HgPb3Te4 in P1, triclinic, P1 order with 46% unlike pairs | GFN1-xTB (tight binding) (remark: doubtful) | arithmetic mean of the Voigt and Reuss shear moduli 43.70 GPa | Young's modulus (Voigt–Reuss–Hill average) 112.2 GPa | highest zone-center phonon frequency of the computed cell 160.8 1/cm | energy difference ΔE with respect to the C2/m ordered configuration 1.961 meV/atom | Poisson's ratio (Voigt–Reuss–Hill average) 0.284 | aggregate compressional wave velocity VP 3.929 km s⁻¹